Simulation summary

* InNi₅Sc₁₂ (Immm): r²SCAN orbital-resolved DOS at EF for Sc 3d (eV⁻¹ per Sc atom) 0.92, orbital-resolved DOS at EF for Ni 3d (eV⁻¹ per Ni atom) 0.40, orbital-resolved DOS at EF for In 5s (eV⁻¹ per In atom) 0.011, orbital-resolved DOS at EF for In 5p (eV⁻¹ per In atom) 0.37